Task: estimate the r²SCAN result for the neutral V<sub>Mg</sub> defect in Mg<sub>2</sub>Zn<sub>5</sub>Te<sub>7</sub> (magnesium zinc telluride) (Imm2, no. 44) (28-atom cell, μ<sub>i</sub> = μ<sub>i</sub>(pure element)).
Answer: ΔE<sub>f</sub> 3.8 eV